Simulation summary

Q: What does PBE give for SrMnPt (Imma) (remark: not the ground state)?
A: The average volume per atom is 21.1 Å^3/atom.